First-principles data

- bare monoclinic HfO2(-111), Cl atom (in Cl3Ge; bonded to Ge) of reacted GeCl4 (split into Cl3Ge (on Hf and O) and Cl (on Hf)), coverage 0.76 per nm²: PBEsol ΔSCF on r2SCAN+rVV10 geometries (remark: not checked against measurements; other products may be lower) ΔBE(Cl 2p3/2) vs. Cl bonded to Ge in GeCl<sub>4</sub>(g) -0.92 eV